{"formula": "W2VCN2", "sg": "#5", "xc": "rMGGAC", "remark": "doubtful: the run may have ended in a false, metastable or unconverged electronic or spin state", "D(E) averaged from about 0.2 eV below to about 0.2 eV above EF [states/eV per atom]": 0.357}